r2SCAN predicts that V2RuIr5 in Amm2 has a color coordinate L* of 85, a redness (a*) of 0.00, a CIE b* of -4 and a chroma in the CIE L*a*b* colour space of 4. r2SCAN predicts that CaCuCrS3 in P2_1/m has a ΔE to next VB (same spin) of 0.00 eV.